First-principles data

## MnOF (C2/m)
r2SCAN+U results
electron effective mass: 1.60 m0

## C8H20I4N2O2Pb (C2/c)
r2SCAN+rVV10 results
electron effective mass: 0.43 m0